Task: estimate the r²SCAN with the gap of HSE06, with independent particles result for monoclinic ZrPb6O8 (space group #14).
Answer: optical constant k of the film at 248 nm 1.57 and n (film, λ = 248 nm) 2.72